DFT (r2SCAN) gives Zr on Y's site next to interstitial H in cubic Y2O3 in Ia-3 (charge -1, C1 symmetry, atom: the defect's H, with 4 Y and 6 O as neighbours) a highest single-atom vibrational wavenumber with all other atoms frozen of 1174 cm-1, a ν̃_E (intermediate-stiffness axis, all other atoms fixed) of 1104 cm-1 and an Einstein wavenumber along the softest principal axis (all other atoms fixed) of 931 cm-1.
DFT (r2SCAN) gives C on Si's site next to Ga on Si's site in 4H-SiC in P63mc (4H polytype, charge -1, Cs symmetry, atom: the defect's C, with 4 C as neighbours) a highest single-atom vibrational wavenumber with all other atoms frozen of 727 cm-1, a ν̃_E (intermediate-stiffness axis, all other atoms fixed) of 680 cm-1 and an Einstein wavenumber along the softest principal axis (all other atoms fixed) of 675 cm-1.
DFT (r2SCAN) predicts that C on O's site next to La on Zr's site in monoclinic ZrO2 in P21/c (charge 0, at a 4-fold site of O, C1 symmetry, atom: the defect's C, with 1 O, 3 Zr and 1 La as neighbours) has a highest single-atom vibrational wavenumber with all other atoms frozen of 826 cm-1, a ν̃_E (intermediate-stiffness axis, all other atoms fixed) of 766 cm-1 and an Einstein wavenumber along the softest principal axis (all other atoms fixed) of 430 cm-1.
DFT (r2SCAN) predicts that a complex of a C self-interstitial and a substitutional Ge atom in cubic carbon in Fd-3m (charge -2, Cs symmetry, atom: the defect's C, with 3 C as neighbours) (remark: the defect has a further local mode, which wasn't calculated) has a highest single-atom vibrational wavenumber with all other atoms frozen of 1526 cm-1, a ν̃_E (intermediate-stiffness axis, all other atoms fixed) of 1344 cm-1 and an Einstein wavenumber along the softest principal axis (all other atoms fixed) of 420 cm-1.